Li₃Zn₂SbO₆ (C2/m, no. 12) was studied in r2SCAN meta-GGA, where its density of states effective mass for electrons equals 0.43 m_e, its effective DOS N_c (T = 300 K) equals 7.1e+18 per cm³, its splitting between the lowest and second-lowest conduction bands equals 3.22 eV, its effective mass (holes) equals 2.6 m_e, its hole density-of-states effective mass equals 4.9 m_e and its N_v at 300 K equals 2.7e+20 per cm³. Within r2SCAN+rVV10, Na3Dy2BiTe6 (C2/m) is found to have a volume per atom of 31 Å³ per atom. Within r2SCAN+U, Sr₂GdCu₂GaO₇ (Ima2, no. 46) is found to have a d_NN(Ga–O) of 1.83 Å, a d_NN(Cu–O) of 1.93 Å, a d_NN(Gd–O) of 2.40 Å and a d_NN(Sr–O) of 2.46 Å. La₂Pd₄Al₅ (Fmmm, no. 69) was studied in r2SCAN meta-GGA, where its aluminum 3p occupation number per atom equals 2.2 and its centre of gravity of the occupied Al 3p states with respect to the Fermi energy equals -3.02 eV. Sc₆Ru₅Pt (Immm, no. 71) was studied in r2SCAN meta-GGA, where its d_NN(Sc–Ru) equals 2.75 Å and its d_NN(Sc–Pt) equals 2.80 Å. BaAgW₂O₈ (P1̄, no. 2) was studied in HSE06 hybrid DFT, where its highest Ag on-site moment magnitude within atom-centered spheres equals 0.49 μ_B. Within HSE06 hybrid DFT, TlSe-type InGaTe₂ is found to have a calculated VBM–CBM gap of 0.0 eV. BaSr2Al2P4 (C2/m) was studied in r2SCAN+rVV10, where its electron band mass equals 0.39 m_e. Ba₂AgAu₃In₄ (P4̄m2, no. 115) was studied in r2SCAN meta-GGA, where its ε_1 at 633 nm equals -13 and its imaginary part of the dielectric function at 633 nm equals 17. C₆H₁₀FNO₄ (P1̄, no. 2) was studied in r2SCAN+rVV10, where its m* of holes at 6° from the a-axis equals 8.8 m_e, its hole eff. mass (26° from [011̄]) equals 28 m_e and its hole eff. mass (14° from [011]) equals 43 m_e. CrPaRuO₆ (P3̄1c, no. 163) was studied in r2SCAN+U, where its magnetisation μ_0M equals 0.11 T. Within r2SCAN meta-GGA, Nb4VMo (P-3m1) is found to have a volume per atom of 17 Å³ per atom. Within r2SCAN meta-GGA, Cs₃SbCl₂F₆ (C2/m, no. 12) is found to have an energy above the ground-state hull of 56 meV atom⁻¹, a cohesive energy per atom of 3.60 eV/atom, a crystallographic density D_x of 3.29 g/cm^3 and a formation enthalpy with spin-orbit coupling of -2.557 eV/atom. CuAgZn6 (Pmm2) was studied in r2SCAN meta-GGA, where its reflectance dip wavelength equals 700 nm and its R_min at the reflectivity dip equals 47 %. Within r2SCAN+rVV10, C₈H₂₂Al₂F₂N₂O₈P₂ (P1̄, no. 2) is found to have a magnitude of the Al quadrupole coupling constant of 3.43 MHz, a highest-frequency Al NQR line of 1.02 MHz, a principal component of the electric field gradient at the phosphorus site of -3.56 ×10²¹ V/m², an EFG asymmetry parameter η at the P site of 0.25, a principal component of the electric field gradient at the fluorine site of 5.72 ×10²¹ V/m² and an EFG asymmetry parameter η at the F site of 0.11. Within r2SCAN meta-GGA, Cr₅FeIr₆ (Immm, no. 71) is found to have a d_NN(Fe–Ir) of 2.62 Å and a d_NN(Cr–Ir) of 2.64 Å.